| compound | symmetry | theory | E$_{form}$ [eV atom⁻¹] |
|---|---|---|---|
| Rh$_6$IrGa | P4/mmm, tetragonal | DFT-r2SCAN | -0.2 |
| V$_4$P$_2$N | Pbam, orthorhombic | DFT-r2SCAN | -1.0 |
| SrCaZnN$_2$ | I4mm, tetragonal | DFT-r2SCAN | -0.8 |
| CsLi$_2$HoI$_6$ | R$\bar{3}$, rhombohedral | r2SCAN+rVV10 | -1.5 |
| TiOCl$_3$ | P2$_1$, monoclinic | r2SCAN+rVV10 | -2.0 |
| Cd3Zn3(BO3)4 | R3 | DFT-r2SCAN | -2.0 |
| PbTeF$_6$ | P2$_1$/c, monoclinic | DFT-r2SCAN | -2.4 |
| ScNb$_4$Ru$_5$ | P4/mmm, tetragonal | DFT-r2SCAN | -0.4 |
| U2Np3O10 | P-1 | r2SCAN+U | -3.7 |
| CsRbAl$_2$I$_8$ | R$\bar{3}$, rhombohedral | r2SCAN+rVV10 | -1.1 |
| La2YNpO8 | P2/m | DFT-r2SCAN | -3.4 |
| MnIr6In5 | Cmmm | DFT-r2SCAN | -0.2 |
| MgHfPd2Bi2 | I-42d | DFT-r2SCAN | -0.6 |
| Am$_2$O$_2$Br | C2/m, monoclinic | DFT-r2SCAN | -2.9 |
| Ta$_2$NbMn$_9$ | P1, triclinic | DFT-r2SCAN | 0.0 |
| ThIr2Si2 | P4/nmm | DFT-r2SCAN | -1.2 |
| NbWSeS3 | Pm | r2SCAN+rVV10 | -1.0 |
| ErPd2Ge | Pnma | DFT-r2SCAN | -1.0 |
| SrCa3(CO3)4 | R32 | DFT-r2SCAN | -2.4 |
| Sc$_2$HfCo$_2$ | C2/c, monoclinic | DFT-r2SCAN | -0.1 |
| K$_2$ZnSnBr$_6$ | R3, rhombohedral | r2SCAN+rVV10 | -1.3 |
| CsPaO$_3$ | Pm$\bar{3}$m, cubic | DFT-r2SCAN | -3.3 |
| CaPtInGa | C2/m | DFT-r2SCAN | -0.8 |
| CoRu$_4$Al$_5$ | P4/mmm, tetragonal | DFT-r2SCAN | -0.7 |
| CsAsH | C2/m, monoclinic | r2SCAN+rVV10 | -0.4 |
| LaY$_3$B$_{24}$ | Pmmm, orthorhombic | DFT-r2SCAN | -0.5 |
| TlTaCl6 | C2/c | r2SCAN+rVV10 | -1.6 |
| ZrIrAl5 | P4/mmm | DFT-r2SCAN | -0.7 |
| Ag3Br2Cl3 | Cm | r2SCAN+rVV10 | -0.5 |
| Sc2ZrPd3 | Cmmm | DFT-r2SCAN | -0.8 |
| Gd4Zn5Ge6 | Cmc21 | DFT-r2SCAN | -0.6 |
| Ir$_2$Al$_5$ | Cccm, orthorhombic | DFT-r2SCAN | -0.8 |